First-principles data

[DFT-PBEsol] RbCa2O6I (space group R-3) (remark: doubtful): m_h* (harmonic average over directions) = 4.287 mₑ
[GW (G₀W₀@PBE)] antifluorite lithium oxide, +4.5% uniaxial strain along [111], other dimensions held: calculated minimum direct band gap = 7.387 eV